Computed values

Formula, System, Theory, Remark, Result
bare W(110), "ordered monolayer of the carboxylic acid C7H6O2 (R-COOH → RCOO* + ½ H2, R = phenyl)", BEEF-vdW on rev-vdW-DF2 geometries, "not checked against measurements; a small difference, which magnifies errors; at one density or more, a carboxylate has bent over, and binds through its carbon too", energy change per molecule added on taking the packing density from 3.54 to 4.04 per nm² (negative if energy is released) -3.9 eV
a-SiO2 (4.1 OH/nm²), "inhibitor layer of pivalic acid (bound by tBuCOOH + OH* → C5H9O2* + H2O), 1.45 nm² supercell", ωB97M-V//r²SCAN+rVV10, r2SCAN+rVV10 missed its lab check on layers' densities and losses; one patch of a glass that a learned potential made; the slab has a lower form, reaction energy per additional molecule on increasing the coverage from 0 to 0.7 nm⁻² -0.37 eV; reaction energy per additional molecule on increasing the coverage from 0.7 to 1.4 nm⁻² -0.26 eV; reaction energy per additional molecule on increasing the coverage from 1.4 to 2.1 nm⁻² 0.10 eV; reaction energy per additional molecule on increasing the coverage from 2.1 to 2.8 nm⁻² 0.03 eV; reaction energy per additional molecule on increasing the coverage from 2.8 to 3.4 nm⁻² 1.06 eV
bare Cu(111), "ordered monolayer of the sulfonic acid C10H5F17O3S (R-SO3H → RSO3* + ½ H2, R = 1H,1H,2H,2H-perfluorodecyl)", r²SCAN+rVV10 on rev-vdW-DF2 geometries, "not checked against measurements; a small difference, which magnifies errors", energy change per molecule added on taking the packing density from 2.60 to 3.04 per nm² (negative if energy is released) -3.0 eV; energy change per molecule added on taking the packing density from 3.04 to 3.64 per nm² (negative if energy is released) -2.8 eV
bare anatase TiO2(101), "ordered monolayer of the carboxylic acid C19H38O2 (R-COOH → RCOO* + H*, R = octadecyl, H* on a surface anion)", BEEF-vdW on rev-vdW-DF2 geometries, "not checked against measurements; a small difference, which magnifies errors", energy change per molecule added on taking the packing density from 2.58 to 3.45 per nm² (negative if energy is released) -2.0 eV; energy change per molecule added on taking the packing density from 3.45 to 5.17 per nm² (negative if energy is released) -1.8 eV
a-Al2O3 (7.2 OH/nm²), "inhibitor layer of butanoic acid (bound by nPrCOOH + OH* → C4H7O2* + H2O), 1.11 nm² supercell", optB88-vdW//r²SCAN+rVV10, r2SCAN+rVV10 missed its lab check on layers' densities and losses; one patch of a glass that a learned potential made; the slab has a lower form, reaction energy per additional molecule on increasing the coverage from 0 to 0.9 nm⁻² -0.89 eV; reaction energy per additional molecule on increasing the coverage from 0.9 to 1.8 nm⁻² -0.94 eV; reaction energy per additional molecule on increasing the coverage from 1.8 to 2.7 nm⁻² -0.76 eV; reaction energy per additional molecule on increasing the coverage from 2.7 to 3.6 nm⁻² -0.48 eV; reaction energy per additional molecule on increasing the coverage from 3.6 to 4.5 nm⁻² -0.22 eV; reaction energy per additional molecule on increasing the coverage from 4.5 to 5.4 nm⁻² 0.41 eV
a-HfO2 (6.7 OH/nm²), "inhibitor layer of methoxytrimethylsilane (bound by SiMe3(OMe) + H* → SiC3H9* + CH4O), 1.19 nm² supercell", r²SCAN+rVV10, this method missed its lab check on layers' densities and losses; one patch of a glass that a learned potential made, reaction energy per additional molecule on increasing the coverage from 0 to 0.8 nm⁻² -0.45 eV; reaction energy per additional molecule on increasing the coverage from 0.8 to 1.7 nm⁻² -0.47 eV; reaction energy per additional molecule on increasing the coverage from 1.7 to 2.5 nm⁻² -0.17 eV; reaction energy per additional molecule on increasing the coverage from 2.5 to 3.3 nm⁻² 0.10 eV
bare (100) face of TiN, "inhibitor layer of diethyl sulfide (bound by Et2S → C2H5S* + C2H5*), 1.78 nm² supercell", rev-vdW-DF2//r²SCAN+rVV10, r2SCAN+rVV10 missed its lab check on layers' densities and losses, reaction energy per additional molecule on increasing the coverage from 0 to 0.6 nm⁻² -1.19 eV; reaction energy per additional molecule on increasing the coverage from 0.6 to 1.1 nm⁻² -1.22 eV; reaction energy per additional molecule on increasing the coverage from 1.1 to 1.7 nm⁻² -1.16 eV; reaction energy per additional molecule on increasing the coverage from 1.7 to 2.2 nm⁻² -0.90 eV
pristine Mo(110), "inhibitor layer of thiophene (bound by thiophene → C4H4S*), 1.54 nm² supercell", r²SCAN+rVV10, this method missed its lab check on layers' densities and losses; a denser layer of further products may form, reaction energy per additional molecule on increasing the coverage from 2 to 2.6 nm⁻² -4.16 eV
pristine Ru(0001), "inhibitor layer of pivalic acid (bound by tBuCOOH → C5H9O2* + ½ H2), 1.57 nm² supercell", rev-vdW-DF2//r²SCAN+rVV10, r2SCAN+rVV10 missed its lab check on layers' densities and losses, reaction energy per additional molecule on increasing the coverage from 3.8 to 4.4 nm⁻² 0.35 eV